First-principles data

Formula & Symmetry & Theory & Remark & Formation energy from the elements [eV per atom] & experimental value \\
\hline
CaGeP$_{2}$ & I$\bar{4}$2d, no. 122 & HSE06 & - & -0.58 & - \\
Pb3HgSeTe3 & Amm2 & r2SCAN & - & -0.42 & - \\
ordered Cs$_{0.5}$Na$_{0.5}$CdAs & P$\bar{3}$m1, no. 164 & MS2 & doubtful: it includes the strain energy of another functional's geometry & -0.36 & - \\
AgNaSn2Br6 & R3 & SevenNet-0 (machine-learned potential) & - & -0.96 & - \\
GeS$_{2}$ & Fdd2, no. 43 & PBEsol & - & -0.35 & GeS2 (phase not stated): formation enthalpy = -125.4 kJ/mol (298 K) \\
Ba$_{2}$AlNbO$_{6}$ & Fm$\bar{3}$m, no. 225 & PBEsol & - & -3.06 & - \\
CaHfSb & P4/nmm, no. 129 & HSE06 & doubtful: it includes the strain energy of another functional's geometry & -0.76 & - \\
PtAl$_{4}$Si & P4/mmm, no. 123 & optB88-vdW & - & -0.51 & - \\
NbRuCu & I4mm, no. 107 & HSE06 & doubtful: it includes the strain energy of another functional's geometry & -0.19 & - \\
NiIn4 & Pm-3m & HSE06 & doubtful: it includes the strain energy of another functional's geometry & -0.06 & - \\
ordered GaAs$_{0.2}$Sb$_{0.8}$ & Imm2, no. 44 & r2SCAN & - & -0.26 & - \\
InGa$_{2}$BAs$_{4}$ & R3m, no. 160 & PBEsol & - & -0.01 & - \\